Compound & Space group & Theory & Remark & Net moment [μB/atom] \\
\hline
RhPS & Pca21 & r2SCAN & - & 0.00 \\
In$_3$Ni$_2$Sc$_4$Si & Pmc2$_1$, orthorhombic & r2SCAN & - & 0.00 \\
Fe$_2$SeS$_2$ & P$\bar{1}$, triclinic & r2SCAN+rVV10 & the magnetic order is undecided & 0.09 \\
Fe3Al2Si4 & Cmcm & r2SCAN & - & 0.00 \\
TaFe$_3$Se$_5$ & C2, monoclinic & r2SCAN+rVV10 & the magnetic order is undecided & 0.42 \\
SnHfTe3 & Pnma, no. 62 & r2SCAN & - & 0.00 \\
Ga$_4$Zn$_2$FeLa & P$\bar{4}$m2, tetragonal & PBEsol & - & 0.00 \\
FeNbGe & P4/nmm, tetragonal & r2SCAN & - & 0.00 \\